Crystal & Symmetry & Method & Calculated band-gap energy [eV] \\
\hline
TiSi$_{2}$O$_{6}$ & P4$_{3}$2$_{1}$2, #96 & HSE06 hybrid DFT & 6.19 \\
KScZr$_{2}$N$_{4}$ & R$\bar{3}$m, #166 & DFT (PBEsol) & 1.21 \\